tetragonal Li₇BiS₂ in I4₁md
functional: r2SCAN+rVV10
G-modulus: 30 GPa
elastic modulus (E): 70 GPa

wurtzite BAs in P63mc, interstitial H
functional: the study of a defect (r2SCAN+rVV10, against HSE06's band edges)
ΔE_f of the defect at midgap under optimal growth conditions for its formation: 2.66 eV